DFT results

ScTlSnBr6 (space group P312), +0.75% uniaxial strain along [1-100] / HSE06 / calculated smallest direct gap: 3.653 eV
LaPdMnGe2 (space group I-4m2), at 20 GPa / BEEF-vdW / net magnetic moment: 0.70 μB/atom
orthorhombic In2Al2GaP4As (space group Imm2, no. 44) / PBEsol / formation energy: -0.37 eV/atom
VPbO2 (space group R-3m), +2% uniaxial strain along [1-100] / CHGNet 0.3.0 (machine-learned potential) (remark: without LO-TO splitting) / highest zone-center phonon frequency: 498 cm-1
3R-WS2 (space group R3m), +1.2% shear strain between [11-20] and [1-100] / PET-OMat-S+D3(BJ) (machine-learned potential) / energy relative to the unstrained cell: 0.783 meV/atom / shear stress: 1.151 GPa
hexagonal Ti2Zn2InGa (space group P-6m2, no. 187) / HSE06 / density of states within about 0.2 eV of the Fermi level: 0.175 states/eV per atom
hexagonal TiNiAs (space group P63/mmc, no. 194) / PBEsol / density: 7.379 g/cm³ / mean distance to the nearest neighbour: 2.426 Å / lattice constant a: 3.933 Å / lattice constant c: 6.097 Å / mean distance from the Ti site to its 12 nearest neighbours: 2.735 Å
monoclinic Ca3In6Bi2Sb (space group C2/m, no. 12) / r2SCAN / volume: 27.7 Å³/atom